## solid Ba(C2H12B2N)2(dme) (C2H12B2N has SMILES [BH3-][N+]([BH3-])(C)C), molecules joined by long bonds, space group P21/c, 4 formula units per primitive cell
rev-vdW-DF2 results
Ba-O bond length (avg.): 2.835 angstrom
Ba-B bond length (avg.): 3.241 angstrom
shortest intermolecular B···H distance: 2.57 angstrom
shortest intermolecular C···B distance: 3.45 angstrom
shortest intermolecular C···H distance: 2.78 angstrom
shortest intermolecular Ba···B distance: 3.38 angstrom